rev-vdW-DF2 gives hexagonal NbMoSe2Te2 (P-6m2, hexagonal) a lattice parameter a of 3.502 angstrom and a c-axis lattice parameter of 13.31 angstrom.

PBEsol gives rhombohedral CoPd (R-3m, rhombohedral) a lattice parameter a of 2.643 angstrom, a c-axis lattice parameter of 12.71 angstrom, a ρ_calc of 10.71 g/cm^3, a nearest-neighbor distance averaged over all atoms of 2.610 angstrom and a separation of the closest pair of atoms of 2.610 angstrom.

PBEsol predicts that vanadium on the manganese site (next to 4 Fe and 4 Mn) in tetragonal Mn3Fe3Co2 (P-4m2, tetragonal) (on 1 of 12 sublattice sites) (remark: doubtful) has a lattice parameter a of 3.966 angstrom, a c-axis lattice parameter of 5.621 angstrom, a ⟨d_NN⟩ (dopant site, 8-fold coordination) of 2.439 angstrom and a change in cell volume per atom of 0.724 %.

PBEsol gives cubic Zr3TaC4 (Pm-3m, cubic) a lattice parameter a of 4.603 angstrom.

PBE predicts that orthorhombic ordered Si0.5Ge0.25Sn0.25 (Pmm2, orthorhombic) (biaxial ε_∥ = -2.4% on (001) ≡ {001}_tet) has a lattice parameter a of 3.997 angstrom, a length of lattice vector b of 4.023 angstrom and a c-axis lattice parameter of 5.962 angstrom.

PBEsol predicts that fluorine on the oxygen site (next to 1 Sc and 2 Ta) in orthorhombic ScTaO4 (scandium tantalate) (Cmmm, orthorhombic) (doped at 1 in 16, biaxially strained by -3% in the (100) plane (tetragonal {110})) has a lattice parameter a of 6.646 angstrom, a length of lattice vector b of 6.724 angstrom, a c-axis lattice parameter of 3.019 angstrom, a ⟨d_NN⟩ (dopant site, 3-fold coordination) of 2.147 angstrom and a change in cell volume per atom of -0.152 %.

r2SCAN predicts that orthorhombic ordered Hf0.25Ti0.75Si2 (C222, orthorhombic) has a lattice parameter a of 4.842 angstrom, a length of lattice vector b of 8.630 angstrom and a c-axis lattice parameter of 8.329 angstrom.

PBE gives rhombohedral CuGaTi2O6 (R3, rhombohedral) a lattice parameter a of 5.112 angstrom and a c-axis lattice parameter of 13.89 angstrom.

r2SCAN predicts that cubic HfTa3C4 (Pm-3m, cubic) has a lattice parameter a of 4.502 angstrom.

PBEsol gives monoclinic TaNbO5 (P21/m, monoclinic) a lattice parameter a of 3.899 angstrom, a length of lattice vector b of 3.833 angstrom, a c-axis lattice parameter of 12.95 angstrom, a ρ_calc of 6.071 g/cm^3, a nearest-neighbor distance averaged over all atoms of 1.889 angstrom and a conventional unit-cell parameter β of 90.12 degrees.

PBE predicts that sulfur on the nitrogen site in orthorhombic BC2N (P2221, orthorhombic) (with 25% sulfur) has a lattice parameter a of 3.772 angstrom, a length of lattice vector b of 3.750 angstrom, a c-axis lattice parameter of 3.777 angstrom, a ⟨d_NN⟩ (dopant site, 4-fold coordination) of 1.795 angstrom and a change in cell volume per atom of 12.64 %.

PBE gives monoclinic CdHg2Te3 (C2, monoclinic) a lattice parameter a of 7.903 angstrom, a length of lattice vector b of 4.936 angstrom, a c-axis lattice parameter of 10.56 angstrom and a conventional unit-cell parameter β of 94.74 degrees.

PBEsol predicts that sulfur on the arsenic site (4-fold site) in tetragonal Zn4ZrSb2As2 (P4/mmm, tetragonal) (with 25% sulfur) (remark: doubtful: the k-mesh, or the interpolation on it, may be too coarse) has a lattice parameter a of 3.921 angstrom, a c-axis lattice parameter of 12.63 angstrom, a ⟨d_NN⟩ (dopant site, 4-fold coordination) of 2.773 angstrom and a change in cell volume per atom of -0.858 %.

PBEsol gives carbon on the arsenic site (site 4 of 5) in monoclinic Al2B3As5 (Cm, monoclinic) (on 1 of 15 sublattice sites) a lattice parameter a of 6.112 angstrom, a length of lattice vector b of 3.529 angstrom, a c-axis lattice parameter of 15.27 angstrom, a ⟨d_NN⟩ (dopant site, 4-fold coordination) of 1.799 angstrom and a change in cell volume per atom of -4.949 %.

PBEsol gives La substituting for Sr in BaSrTiSnO6 (F-43m) (1 in 4) a lattice parameter a of 8.054 angstrom, a ⟨d_NN⟩ (dopant site, 12-fold coordination) of 2.791 angstrom and a change in cell volume per atom of 0.471 %.

PBEsol gives N substituting for O (site 1 of 2) in GaAlO3 (R32) (1 in 24) a lattice parameter a of 4.909 angstrom, a c-axis lattice parameter of 13.23 angstrom, a ⟨d_NN⟩ (dopant site, 4-fold coordination) of 1.978 angstrom and a change in cell volume per atom of 0.549 %.

PBE gives Cd4HgS5 (Cm) a lattice parameter a of 7.290 angstrom, a length of lattice vector b of 4.208 angstrom and a c-axis lattice parameter of 17.33 angstrom.

r2SCAN gives nitrogen on the oxygen site (next to 3 Ta) in hexagonal Na2ZnTaO4 (P-6m2, hexagonal) (with 25% nitrogen) a lattice parameter a of 3.542 angstrom, a c-axis lattice parameter of 9.528 angstrom and a ⟨d_NN⟩ (dopant site, 3-fold coordination) of 2.045 angstrom.

rev-vdW-DF2 predicts that monoclinic ordered Sn0.5Ge0.5S (P21/m, monoclinic) has a lattice parameter a of 4.305 angstrom, a length of lattice vector b of 3.857 angstrom, a c-axis lattice parameter of 11.02 angstrom, a ρ_calc of 4.636 g/cm^3, a nearest-neighbor distance averaged over all atoms of 2.520 angstrom and a conventional unit-cell parameter β of 90.32 degrees.

PBEsol gives orthorhombic ordered In0.25Al0.75 (Cmmm, orthorhombic) a lattice parameter a of 5.944 angstrom, a length of lattice vector b of 8.369 angstrom, a c-axis lattice parameter of 3.001 angstrom, a ρ_calc of 4.355 g/cm^3, a nearest-neighbor distance averaged over all atoms of 2.972 angstrom and an avg. distance from In to its 12 NNs of 2.977 angstrom.

PBE+D3(BJ) predicts that monoclinic ordered W0.5Mo0.5S1.75Se0.25 (Cm, monoclinic) has a lattice parameter a of 25.05 angstrom, a length of lattice vector b of 3.167 angstrom and a c-axis lattice parameter of 5.482 angstrom.

PBEsol predicts that orthorhombic ordered Hg0.25Zn0.75Te (Amm2, orthorhombic) has a lattice parameter a of 4.369 angstrom, a length of lattice vector b of 8.742 angstrom and a c-axis lattice parameter of 12.37 angstrom.

PBE+D3(BJ) gives trigonal ordered MoS0.5SeTe0.5 (P3m1, trigonal) (at a (0001) biaxial strain of +1.5%) a lattice parameter a of 3.348 angstrom and a c-axis lattice parameter of 12.71 angstrom.

In the lab, Mn (body-centred cubic) shows a density of 7.43 g/cm³. PBEsol predicts that Mn (Fm-3m) (remark: doubtful) has a lattice parameter a of 3.461 angstrom, a ρ_calc of 8.804 g/cm^3, a nearest-neighbor distance averaged over all atoms of 2.447 angstrom and an avg. distance from Mn to its 12 NNs of 2.447 angstrom.